Crystal & Space group & Case & Theory & Remark & Result \\
\hline
Sr3Ti2O5F4 & I4/mmm & holes & HSE06+SOC & - & Seebeck coefficient at 300 K (doping 1e+18 per cm³) 591 μV/K; Seebeck coefficient at 300 K (doping 1e+19 per cm³) 393 μV/K; Seebeck coefficient at 300 K (doping 1e+20 per cm³) 203 μV/K; Seebeck coefficient at 300 K (doping 1e+21 per cm³) 50 μV/K \\
Hg(NO₃)I (mercury(II) iodide nitrate) & Pnma, #62 & electron carriers & r²SCAN+SOC & - & Seebeck coefficient at 300 K (doping 1e+18 per cm³) -578 μV/K; Seebeck coefficient at 300 K (doping 1e+19 per cm³) -382 μV/K; Seebeck coefficient at 300 K (doping 1e+20 per cm³) -199 μV/K; Seebeck coefficient at 300 K (doping 1e+21 per cm³) -54 μV/K \\
MgIn₂Se₄ (magnesium indium selenide) & R-3m, #166 & electron carriers & r²SCAN+SOC & The undoped crystal's own electrons and holes change the coefficient by 10 μV/K or more up to 10¹⁸ per cm³ at 900 K, and the second set's often at heavier doping and lower temperature too. Those values hang on the gap, and on giving electrons and holes the same relaxation time. r2SCAN usually makes a gap too narrow. HSE06 gives these bands a gap of 1.17 eV & Seebeck coefficient at 300 K (doping 1e+18 per cm³) -246 μV/K; Seebeck coefficient at 300 K (doping 1e+19 per cm³) -90 μV/K; Seebeck coefficient at 300 K (doping 1e+20 per cm³) -25 μV/K \\
Rb₃BAs₂ & C2/c, #15 & hole-type charge carriers & r²SCAN+SOC & - & Seebeck coefficient at 300 K (doping 1e+18 per cm³) 595 μV/K; Seebeck coefficient at 300 K (doping 1e+19 per cm³) 398 μV/K; Seebeck coefficient at 300 K (doping 1e+20 per cm³) 213 μV/K; Seebeck coefficient at 300 K (doping 1e+21 per cm³) 78 μV/K \\
stronadelphite (strontium fluoroapatite) & - & hole-type charge carriers & HSE06+SOC & The holes are so heavy that they may hop rather than move in bands, which the calculation assumes & Seebeck coefficient at 300 K (doping 1e+18 per cm³) 751 μV/K; Seebeck coefficient at 300 K (doping 1e+19 per cm³) 553 μV/K; Seebeck coefficient at 300 K (doping 1e+20 per cm³) 355 μV/K; Seebeck coefficient at 300 K (doping 1e+21 per cm³) 161 μV/K \\
beta-zirconium(IV) molybdate & - & electron carriers & HSE06+SOC & - & Seebeck coefficient at 300 K (doping 1e+18 per cm³) -571 μV/K; Seebeck coefficient at 300 K (doping 1e+19 per cm³) -375 μV/K; Seebeck coefficient at 300 K (doping 1e+20 per cm³) -191 μV/K; Seebeck coefficient at 300 K (doping 1e+21 per cm³) -69 μV/K \\
CoPSe (cobalt phosphoselenide) & Pbca, #61 & electron carriers & r²SCAN+SOC & The undoped crystal's own electrons and holes change the coefficient by 10 μV/K or more up to 10¹⁹ per cm³ at 900 K, and the second set's often at heavier doping and lower temperature too. Those values hang on the gap, and on giving electrons and holes the same relaxation time. r2SCAN usually makes a gap too narrow. HSE06 gives these bands a gap of 1.45 eV & Seebeck coefficient at 300 K (doping 1e+18 per cm³) -559 μV/K; Seebeck coefficient at 300 K (doping 1e+19 per cm³) -362 μV/K; Seebeck coefficient at 300 K (doping 1e+20 per cm³) -179 μV/K; Seebeck coefficient at 300 K (doping 1e+21 per cm³) -82 μV/K \\
Zr₂Pd₂InSb & I-42d, #122 & electron carriers & r²SCAN+SOC & The undoped crystal's own electrons and holes change the coefficient by 10 μV/K or more up to 10¹⁸ per cm³ at 600 K and up to 10¹⁹ at 900 K, and the second set's often at heavier doping and lower temperature too. Those values hang on the gap, and on giving electrons and holes the same relaxation time. HSE06 gives these bands a gap of 0.63 eV & Seebeck coefficient at 300 K (doping 1e+18 per cm³) -564 μV/K; Seebeck coefficient at 300 K (doping 1e+19 per cm³) -367 μV/K; Seebeck coefficient at 300 K (doping 1e+20 per cm³) -178 μV/K; Seebeck coefficient at 300 K (doping 1e+21 per cm³) -44 μV/K \\
CdGa₄As₄S & R3m, #160 & electron carriers & HSE06+SOC & - & Seebeck coefficient at 300 K (doping 1e+18 per cm³) -171 μV/K; Seebeck coefficient at 300 K (doping 1e+19 per cm³) -52 μV/K \\
Cu2SiS3 & Imm2 & electrons & HSE06+SOC & - & Seebeck coefficient at 300 K (doping 1e+18 per cm³) -511 μV/K; Seebeck coefficient at 300 K (doping 1e+19 per cm³) -314 μV/K; Seebeck coefficient at 300 K (doping 1e+20 per cm³) -131 μV/K; Seebeck coefficient at 300 K (doping 1e+21 per cm³) -40 μV/K \\
CdAl4O7 & C2/c & electrons & r²SCAN+SOC & - & Seebeck coefficient at 300 K (doping 1e+18 per cm³) -382 μV/K; Seebeck coefficient at 300 K (doping 1e+19 per cm³) -194 μV/K; Seebeck coefficient at 300 K (doping 1e+20 per cm³) -59 μV/K \\
MgMoO₄·H₂O & P-1, #2 & electron carriers & r²SCAN+SOC & The electrons are so heavy that they may hop rather than move in bands, which the calculation assumes & Seebeck coefficient at 300 K (doping 1e+18 per cm³) -708 μV/K; Seebeck coefficient at 300 K (doping 1e+19 per cm³) -510 μV/K; Seebeck coefficient at 300 K (doping 1e+20 per cm³) -313 μV/K; Seebeck coefficient at 300 K (doping 1e+21 per cm³) -130 μV/K \\
AsSe₂ & C2/m, #12 & electron carriers & HSE06+SOC & - & Seebeck coefficient at 300 K (doping 1e+18 per cm³) -511 μV/K; Seebeck coefficient at 300 K (doping 1e+19 per cm³) -318 μV/K; Seebeck coefficient at 300 K (doping 1e+20 per cm³) -146 μV/K; Seebeck coefficient at 300 K (doping 1e+21 per cm³) -38 μV/K \\
CsPbF₃ (caesium lead fluoride) & R3c, #161 & electron carriers & HSE06+SOC & - & Seebeck coefficient at 300 K (doping 1e+18 per cm³) -468 μV/K; Seebeck coefficient at 300 K (doping 1e+19 per cm³) -271 μV/K; Seebeck coefficient at 300 K (doping 1e+20 per cm³) -90 μV/K; Seebeck coefficient at 300 K (doping 1e+21 per cm³) -20 μV/K \\
MgHgCd₂Se₄ & I-42m, #121 & hole-type charge carriers & r²SCAN+SOC & The undoped crystal's own electrons and holes change the coefficient by 10 μV/K or more up to 10¹⁸ per cm³ at 900 K, and the second set's often at heavier doping and lower temperature too. Those values hang on the gap, and on giving electrons and holes the same relaxation time. r2SCAN usually makes a gap too narrow. HSE06 gives these bands a gap of 1.50 eV & Seebeck coefficient at 300 K (doping 1e+18 per cm³) 527 μV/K; Seebeck coefficient at 300 K (doping 1e+19 per cm³) 331 μV/K; Seebeck coefficient at 300 K (doping 1e+20 per cm³) 153 μV/K; Seebeck coefficient at 300 K (doping 1e+21 per cm³) 54 μV/K \\
WMo3Se8 & P-6m2 & electrons & r²SCAN+SOC & The undoped crystal's own electrons and holes change the coefficient by 10 μV/K or more up to 10¹⁸ per cm³ at 900 K, and the second set's often at heavier doping and lower temperature too. Those values hang on the gap, and on giving electrons and holes the same relaxation time. r2SCAN usually makes a gap too narrow & Seebeck coefficient at 300 K (doping 1e+18 per cm³) -574 μV/K; Seebeck coefficient at 300 K (doping 1e+19 per cm³) -378 μV/K; Seebeck coefficient at 300 K (doping 1e+20 per cm³) -192 μV/K; Seebeck coefficient at 300 K (doping 1e+21 per cm³) -80 μV/K \\
WC-type niobium(III) nitride & P-6m2, #187 & hole-type charge carriers & r²SCAN+SOC & The undoped crystal's own electrons and holes change the coefficient by 10 μV/K or more up to 10²⁰ per cm³ at 300 K, up to 10²¹ at 600 K and up to 10²¹ at 900 K, and the second set's often at heavier doping and lower temperature too. Those values hang on the overlap, and on giving electrons and holes the same relaxation time. r2SCAN can close a real gap. HSE06 gives these bands no gap & Seebeck coefficient at 300 K (doping 1e+18 per cm³) 29 μV/K; Seebeck coefficient at 300 K (doping 1e+19 per cm³) 29 μV/K; Seebeck coefficient at 300 K (doping 1e+20 per cm³) 32 μV/K; Seebeck coefficient at 300 K (doping 1e+21 per cm³) 40 μV/K \\
Ag₂SiTe₂Se & Cmc2₁, #36 & hole-type charge carriers & r²SCAN+SOC & The undoped crystal's own electrons and holes change the coefficient by 10 μV/K or more up to 10¹⁸ per cm³ at 600 K and up to 10¹⁹ at 900 K, and the second set's often at heavier doping and lower temperature too. Those values hang on the gap, and on giving electrons and holes the same relaxation time. r2SCAN usually makes a gap too narrow. HSE06 gives these bands a gap of 1.03 eV & Seebeck coefficient at 300 K (doping 1e+18 per cm³) 490 μV/K; Seebeck coefficient at 300 K (doping 1e+19 per cm³) 297 μV/K; Seebeck coefficient at 300 K (doping 1e+20 per cm³) 130 μV/K; Seebeck coefficient at 300 K (doping 1e+21 per cm³) 46 μV/K \\
Sr₃Ca₃SnS₈ & R-3m, #166 & electron carriers & r²SCAN+SOC & - & Seebeck coefficient at 300 K (doping 1e+18 per cm³) -371 μV/K; Seebeck coefficient at 300 K (doping 1e+19 per cm³) -184 μV/K; Seebeck coefficient at 300 K (doping 1e+20 per cm³) -56 μV/K \\
ordered Mg₀.₁₂₅Zn₀.₈₇₅Se & F-43m, #216 & electron carriers & HSE06+SOC & - & Seebeck coefficient at 300 K (doping 1e+18 per cm³) -247 μV/K; Seebeck coefficient at 300 K (doping 1e+19 per cm³) -89 μV/K; Seebeck coefficient at 300 K (doping 1e+20 per cm³) -23 μV/K \\
HfBe₅ & P6/mmm, #191 & hole-type charge carriers & HSE06+SOC & - & Seebeck coefficient at 300 K (doping 1e+18 per cm³) 10 μV/K; Seebeck coefficient at 300 K (doping 1e+19 per cm³) 10 μV/K; Seebeck coefficient at 300 K (doping 1e+20 per cm³) 10 μV/K; Seebeck coefficient at 300 K (doping 1e+21 per cm³) 9 μV/K \\
SnB₂S₄ & Cccm, #66 & hole-type charge carriers & HSE06+SOC & - & Seebeck coefficient at 300 K (doping 1e+18 per cm³) 568 μV/K; Seebeck coefficient at 300 K (doping 1e+19 per cm³) 370 μV/K; Seebeck coefficient at 300 K (doping 1e+20 per cm³) 177 μV/K; Seebeck coefficient at 300 K (doping 1e+21 per cm³) 41 μV/K \\
KInP₂S₇ & C2, #5 & hole-type charge carriers & r²SCAN+SOC & - & Seebeck coefficient at 300 K (doping 1e+18 per cm³) 646 μV/K; Seebeck coefficient at 300 K (doping 1e+19 per cm³) 448 μV/K; Seebeck coefficient at 300 K (doping 1e+20 per cm³) 254 μV/K; Seebeck coefficient at 300 K (doping 1e+21 per cm³) 78 μV/K \\
GaTiSbO₆ & P4₂nm, #102 & hole-type charge carriers & HSE06+SOC & - & Seebeck coefficient at 300 K (doping 1e+18 per cm³) 546 μV/K; Seebeck coefficient at 300 K (doping 1e+19 per cm³) 349 μV/K; Seebeck coefficient at 300 K (doping 1e+20 per cm³) 163 μV/K; Seebeck coefficient at 300 K (doping 1e+21 per cm³) 43 μV/K \\